First-principles data

an O vacancy with added NH near the interface of amorphous La2O3 on amorphous SiO2, 0.5 Å into the amorphous La2O3 from interface 1 by HSE06 (remark: one site in one model; the passivant doesn't stay bonded at the defect; an unsure charge correction; its depth differs with its charge; this method missed its lab check) => E_t − E_v (+3/0), a-La2O3 1.67 eV